First-principles data

When an O atom (bonded to 2 In and 2 Ga; 3.78 Å from the defect) at interstitial H (charge +1; as a hydroxyl; nearest metals Ga at 2.3 Å, Ga at 2.4 Å, Ga at 2.7 Å, Ga at 2.8 Å and In at 2.9 Å) in amorphous In-Ga-O with In:Ga = 1:1 is calculated with LAK on r2SCAN geometries (remark: such values missed their lab check; a learned potential made the glass), the ¹⁷O quadrupolar coupling constant C_Q is 2.35 MHz.
We ran LAK on r2SCAN geometries on a Zn atom (bonded to 4 O; to 5 O without the defect; 2.52 Å from the defect) at an O vacancy (charge 0; the missing O was bonded to 2 Ga and 2 Zn; nearest metals Ga at 1.6 Å, Ga at 1.8 Å, Zn at 2.5 Å, Zn at 2.6 Å and Zn at 2.8 Å) in amorphous Ga-Zn oxide (Ga:Zn = 2:1) (remark: such values missed their lab check; a learned potential made the glass; the sign means little, as η is near 1) and found that its zinc-67 quadrupolar coupling C_Q is 27.4 MHz.
We ran binary-encounter-Bethe (BEB) theory on Hartree-Fock orbitals with an ωB97M-V threshold on gaseous GeCl4(NH3) (name: amminetetrachlorogermanium) (remark: this method missed its lab check) and found that its peak total electron-impact ionisation cross-section is 18.0 Å².
When the band of the antisymmetric Ge-H stretch of GeH2 bonded to Ge (mixed with the antisymmetric Ge-H stretch of GeH2 bonded to two Ge; one mode per cell) at the reacting site after the step Ge2H6(g) → Ge2H5* + H* (at the two atoms of one dimer (bare Ge and bare Ge)) on clean Si(001)-(2×1) surface (computational cell 2.4 nm² in area) is calculated with r2SCAN+rVV10 (remark: not checked against measurements; the product may have lower forms), the infrared intensity per cell for polarization perpendicular to the surface is 61 km/mol.